DFT results

1. single Ag atom adsorbed at the B step edge (triangular microfacet) of Ti(0001): transition-state theory on r2SCAN+rVV10 with PBEsol's prefactor (remark: this method missed its lab check on barriers) hopping rate per path along the step edge, at its foot, at 25 °C 2.7e+06 s⁻¹, hopping rate per path along the step edge, at its foot, at 100 °C 3.7e+07 s⁻¹, hopping rate per path along the step edge, at its foot, at 250 °C 7.3e+08 s⁻¹, hopping rate per path along the step edge, at its foot, at 400 °C 3.8e+09 s⁻¹
2. pristine InP(110) surface, reaction TiCl4 → TiCl3* + Cl* (dissociative adsorption), cell cross-section 1.47 nm² parallel to the surface: HSE06-D3(BJ)//r2SCAN+rVV10 (remark: not checked against measurements) E_ads before reaction (negative = bound) -1.51 eV, reaction energy relative to the separated reactants -1.60 eV
3. alpha-aluminium oxide [R-3c], nearest-neighbor Y_Al–N_O pair, charge 0, spin 1/2, about C1 symmetry, nucleus: O with 4 Al at 1.86 to 1.98 Å, 2.63 Å from the atom with the most spin: r2SCAN on HSE06 geometries oxygen-17 quadrupole coupling constant (QCC) 2.17 MHz, spin-up minus spin-down electron count in the atom's Voronoi cell 0.034 electrons
4. F/a-HfO2 at 6.7 F atoms nm⁻², F atom (bonded to Mo, and to Hf of the surface; one of 3 alike) of intact adsorbed MoF6, surface coverage 0.84 nm⁻²: PBEsol ΔSCF on r2SCAN+rVV10 geometries (remark: its lab check passed, but had no case like this; one small patch, and a learned potential made the glass; the surface is metastable, as it has a lower form; a bond of the surface opens) F 1s binding energy (referenced to the vacuum level of the adsorbate-free surface, calibrated to one measured line) 690.64 eV
5. extra hydrogen atom in an interstitial position near the boundary between HfO2/SiO2 and the (001) face of Si0.75Ge0.25 strained to match silicon, 0.6 Å into the amorphous SiO2 from interface 4, the lower (001) face of Si0.75Ge0.25 against SiO2, bonded to 2 Si at charge +1, bonded to 1 Si at charge -1, Fermi level at the VBM of Si0.75Ge0.25, against H2 molecules: HSE06 (remark: one site in one model; not checked against measurements) formation energy for a defect charge of -1 1.62 eV
6. elemental silicon (Si), nearest-neighbor Na_i–Pt_Si pair, most stable geometry for each charge state: DD-r2SCAN (remark: the spin is unsure) relaxation volume in charge state 0 12.8 Å³, minimum dE_f/dε over defect orientations for biaxial tensile strain in the (001) plane, charge state 0 -217 meV/%, maximum dE_f/dε over defect orientations for biaxial tensile strain in the (001) plane, charge state 0 -42 meV/%, dE_f/dε for uniaxial stress ∥ [110] (ε > 0 in tension, q = 0, min. over orientations) -135 meV/%, rate of change of the formation energy with uniaxial-stress tensile strain along [110], q = 0, highest value over orientations -19 meV/%
7. substrate-free Hf0.5Zr0.5O2 film with a thickness of 8 cation layers, cut parallel to the (101) plane of the polar Pca21 crystal, (1×2) slab polarized along c, alternating planes of hafnium and zirconium, 1 O²⁻ per 74 Å² cell taken from the negative face and placed on the positive face: r2SCAN+rVV10 (remark: not checked against measurements; the bare film is only metastable) surface charge-pair formation energy E_f with respect to the clean film (per pair, negative when favoured) -1.335 eV, change in ionization potential relative to the bare film (from the bulk VBM, averaged over both surfaces) 0.08 eV
8. columbium (Nb) [Im-3m], chlorine interstitial migration, rate-limiting transition state for 3D diffusion, Cl adjacent to 8 Nb: r2SCAN q_Bader(Cl) -1.10 e, Bader atomic volume of chlorine 15.4 Å³
9. In-Ga-O in the amorphous phase (In:Ga at. ratio 1:2), O atom (bonded to 1 In and 2 Ga; 2.84 Å from the defect) at an O vacancy (charge 0; the missing O was bonded to 2 In and 1 Ga; nearest metals Ga at 1.5 Å, In at 1.8 Å, In at 2.3 Å, Ga at 3.4 Å and Ga at 3.4 Å): r2SCAN (remark: such values missed their lab check; a learned potential made the glass) C_Q (e²qQ/h) of ¹⁷O 5.26 MHz, quadrupolar asymmetry parameter ηQ 0.24
10. CH3* → CH2* + H*, Al/Cu-terminated θ-CuAl2(101): rev-vdW-DF2 (remark: this method missed its lab check) transition-state energy relative to the adsorbed reactant 1.35 eV
11. silicon carbodiimide nitride (Si2CN4) [Aea2], Pd_Si: HSE06 r_min(Pd–N), charge state q = -2 2.08 angstrom, Pd displacement from the ideal lattice site, charge state -2 0.56 angstrom, r_min(Pd–N), charge state q = -3 2.09 angstrom, Pd displacement from the ideal lattice site, charge state -3 0.83 angstrom, r_min(Pd–N), charge state q = -4 2.05 angstrom, Pd displacement from the ideal lattice site, charge state -4 0.66 angstrom
12. alpha-quartz germanium oxide, nearest-neighbor N_O–Al_Ge pair, most stable geometry for each charge state: DD-r2SCAN (remark: the pair may not be bound; the supercell may bias an open shell's anisotropy; not checked against measurements) formation energy shift per percent of tensile biaxial (001) strain, q = -1, at EF = EV -26 meV/%, lowest slope of formation energy vs. tensile strain among defect orientations, uniaxial stress along [100], charge -1, Fermi level at the valence band maximum -24 meV/%, strain coefficient of the formation energy (tension positive) for uniaxial loading along [100] with free lateral relaxation, most positive over orientations, charge -1, Fermi level at EV 2 meV/%
13. β-Si3N4(0001) surface with 6.0 Si-H and 6.0 NH groups per nm², etch step (*N)2(*NH)SiH + HF(g) + HF(g) → (*N)2SiHF···*NH2 + HF(g) (HF adding across the Si-N back bond (to *NH), with a second HF as the proton's relay), computational cell spanning 1.50 nm² in the surface plane: transition-state theory on rev-vdW-DF2//r2SCAN+rVV10 (remark: r2SCAN+rVV10 missed its lab check on barriers; the products lie above the transition state) log₁₀[k(25 °C)/s⁻¹] for reaction from the adsorbed complex 1.9, log₁₀[k(250 °C)/s⁻¹] for reaction from the adsorbed complex 6.1, log₁₀[k(600 °C)/s⁻¹] for reaction from the adsorbed complex 8.3
14. nitrogen-containing SiO2 on the ±(0001) surfaces of 4H-SiC, C atom (bonded to 1 O at 1.47 Å and 3 Si at 1.93 to 1.98 Å; 2.5 Å from the defect's centre; 0.6 Å into the 4H-SiC from the interface at the C face (000-1) of 4H-SiC) at interstitial H (charge +1; 2.3 Å into the 4H-SiC from the interface at the C face (000-1) of 4H-SiC) in a stack: PBEsol ΔSCF on HSE06 geometries (remark: atoms' shifts narrowly missed their lab check; one small model of the interface) C 1s final-state shift with respect to the mean line in the interior of pristine 4H-SiC 0.18 eV
15. SiO2(101) surface (α-cristobalite) bearing 4.9 OH/nm² as single silanols, reaction O-ZnCl* + Sb(SiMe3)3 → O-Zn(Sb(SiMe3)2)* + SiMe3Cl (ligand swap with a co-reactant; following O-H* + ZnCl2 → O-ZnCl* + HCl; the grafted Zn is bonded to one O and one OH of the surface), cell cross-section 1.63 nm² parallel to the surface: r2SCAN+rVV10 (remark: not checked against measurements; a lower path may exist) activation energy from the adsorbed state 1.47 eV, ETS relative to separated reactants -0.06 eV, reverse activation energy from the adsorbed products 1.13 eV
16. amorphous HfSiO4 with one added Au atom, charge state +2, averaged over the lowest-energy site in each cell: r2SCAN (remark: a learned potential made the glass) net atomic charge of Au from Bader analysis 1.00 e, net spin moment 1 Bohr magnetons
17. amorphous In-Ga-Zn oxide (In:Ga:Zn = 1:1:4), O atom (bonded to 2 In and 1 Zn; 3.41 Å from the defect) at an O vacancy holding one H (charge -1; as H on metal; the missing O was bonded to 1 Ga and 2 Zn; nearest metals Zn at 1.4 Å, Ga at 1.8 Å, Zn at 2.0 Å, Zn at 3.4 Å and In at 3.6 Å): r2SCAN (remark: such values missed their lab check; a learned potential made the glass; it may ionize in a larger cell; metals trap two of the electrons, and in HSE06 such forms are almost never as stable as charge +1) C_Q (e²qQ/h) of ¹⁷O 5.98 MHz, quadrupolar asymmetry parameter ηQ 0.56
18. In-Zn-O in the amorphous phase (In:Zn at. ratio 1:1), O atom (bonded to 3 In and 1 Zn at 2.03 to 2.54 Å), melt-quench model no. 5, without defects: r2SCAN with semicore states (remark: such values missed their lab check; a learned potential made the glass) C_Q (e²qQ/h) of ¹⁷O 2.93 MHz
19. Si0.5Ge0.5(100)(2×1) with two H per dimer (one on each atom), etch step (*Ge)GeH3 + *Ge-H → *Ge + *Ge + GeH4(g) (GeH4 leaving, with a neighbour's H; once the site has reacted with 2 H2), computational cell spanning 1.22 nm² in the surface plane: HSE06-D3(BJ)//r2SCAN+rVV10 with a ωB97M-V cluster correction (remark: r2SCAN+rVV10 missed its lab check on desorption; may include the relief of strain in an etched pit; one random arrangement of the alloy) ΔE for the reaction giving separated products 1.80 eV, desorption energy of the gas-phase product 0.35 eV
20. Sn replacing Ga near the amorphous SiO2/amorphous InGaZnO4 interface (structural model 2), 4.8 Å into the amorphous InGaZnO4 from interface 1, at a site bonded to 5 O, Fermi level at the VBM of amorphous InGaZnO4, against grey Sn and α-Ga: HISS (remark: one site in one model; a hybrid's energy for a metal is a doubtful reference; not checked against measurements) formation energy for a defect charge of +1 -1.80 eV
21. near-interface Ge dangling bond backed by three O, GeO2 on Ge(001), 3.7 Å into the amorphous GeO2 from interface 2, total charge 0, reaction: Ge• + HF → Ge-F + H: LC-ωPBE (remark: one path at one site in one model; not checked against measurements) reaction energy 1.04 eV
22. ruthenium monosilicide (RuSi) [Pm-3m], niobium diffusion via vacancies, substitutional on the Si site, paired with a Si vacancy, chemical potentials limited by the elemental phases or spontaneous vacancy formation, competing compounds neglected: PBEsol on r2SCAN geometries (remark: the same calculation in r2SCAN missed its lab check; may not be converged with the cell's size; diffusion in real samples may be far faster) activation energy of diffusion with equilibrium vacancies, Ru-rich 3.76 eV, activation energy of diffusion with equilibrium vacancies, Si-rich 4.69 eV
23. Pca2_1 ZrO2(111) ferroelectric capacitor with V(111) electrodes under short-circuit boundary conditions, 6-cation-plane slab, vanadium in the bcc structure strained in plane to fit the ferroelectric, abrupt interfaces, no domain walls, polarization taken relative to the cubic CaF2-type phase: r2SCAN+rVV10 (remark: not checked against measurements) mean out-of-plane polar shift between the cation and anion sublattices in the bulk 0.17 angstrom
24. Li-substituted CdTe (F-43m, 3.12% Li occupancy on the Cd site, 4.5×10²⁰ cm⁻³), neutral dopant repeated periodically, cell clamped at the dopant-free r2SCAN+rVV10 lattice, SO coupling ignored: HSE06 on r2SCAN geometries (remark: not checked against measurements) EF depth below EV (undoped host in the RBA, same hole density p) 0.131 eV, electronic density of states at EF from the undoped band structure, held rigid with the same number of valence band holes 5.2e+21 per eV per cm³
25. amorphous In-Ga oxide (In:Ga = 3:1), In atom (bonded to 5 O; 3.82 Å from the defect) at interstitial H (charge -1; as H on metal; nearest metals Ga at 1.7 Å, In at 2.3 Å, Ga at 2.9 Å, Ga at 3.2 Å and In at 3.3 Å): HSE06 on r2SCAN geometries (remark: such values missed their lab check, which had only other elements; a learned potential made the glass; usually not the lowest form at this charge; the sign means little, as η is near 1) ¹¹⁵In quadrupolar coupling constant C_Q 294 MHz
26. elementary step Ru(acac)(CO)2* → Ru(acac)(CO)* + CO* on a Ru(0001) slab, acac: acetylacetonate: harmonic transition-state theory on rev-vdW-DF2 (remark: this method missed its lab check on barriers; a ligand is bound by another atom than usual) lg(k_fwd/s⁻¹) at 200 °C 10.6, lg(k_fwd/s⁻¹) at 300 °C 11.3, lg(k_fwd/s⁻¹) at 400 °C 11.9
27. interstitial hydrogen in amorphous indium hafnium oxide (In:Hf = 5:1), 155-atom supercell, sample 1: r2SCAN (remark: a learned potential made the glass; not checked against measurements; the RPA puts such levels lower in energy) +1/-1 charge-state transition level measured downward from the CBM (each charge at its preferred site, non-hydride configurations excluded at -1) -1.20 eV, depth of the thermodynamic transition level ε(+1/-1) below the CBM, using the most stable site for each charge -0.82 eV
28. amorphous indium gallium zinc oxide with an atomic ratio of In:Ga:Zn = 2:1:3, O atom (bonded to 1 In, 1 Ga and 2 Zn; 2.74 Å from the defect) at an O vacancy (charge +2; the missing O was bonded to 2 In and 1 Zn; nearest metals Zn at 2.4 Å, Zn at 2.6 Å, In at 2.7 Å, In at 3.0 Å and In at 3.1 Å): r2SCAN (remark: not checked against measurements; a learned potential made the glass; without the cell's charged background, about 0.2 eV higher per unit of positive charge; with the core hole its sign may differ) initial-state oxygen 1s core-electron binding energy minus its mean value in the film without defects 0.64 eV, O 1s binding energy shift in the initial-state approximation, relative to the same atom without the defect 0.15 eV
29. 3C-carborundum [F-43m], Co_Si, total spin moment of 3 μB in the 0 charge state and 4 μB in the -1 charge state, with a metastable structure in the 0 charge state: HSE06 (remark: the spin is unsure; from an extrapolated curve; such barriers missed their lab check, and real ones can be far lower) classical barrier to hole trapping by the defect in charge state -1, from configuration-coordinate curves 0.62 eV
30. gaseous Re(SiHCl2)Cl4: PBE0-D3(BJ)//ωB97X-D3(BJ) (remark: the singlet is spin-contaminated, so the true gap may be twice this; strong spin-orbit coupling is left out) ΔEST (singlet minus triplet) 29.8 kJ/mol
31. Sc,P co-doped antipolar orthorhombic Pbca HfO2 with 6.25% Sc and 6.25% P on the cation sites, unstressed, disorder represented by a single Hf28Sc2P2O64 quasirandom cell: r2SCAN+rVV10 effective coordination number of O 3.1, mean O bond length 2.049 angstrom
32. substrate-free film of 7 cation layers cut parallel to (0001) from a wurtzite-type GaN crystal (P63mc), 2×2 slab, 3 OH⁻ on the positive face and 3 H⁺ on the negative face, 1 Sc on the Ga sublattice of the middle layers per 35 Å² cell: LDA on r2SCAN+rVV10 geometries (remark: not checked against measurements) solution energy (taking up rock-salt ScN and giving off wurtzite GaN) 1.214 eV per Sc